{"compound": "tetragonal ZnLiP", "space_group": "P4/nmm", "method": "r2SCAN", "electron effective mass [m_e]": 0.44}
{"compound": "triclinic GaAl₃Y₄O₁₂", "space_group": "P1̄", "method": "LDA", "electron effective mass [m_e]": 0.60}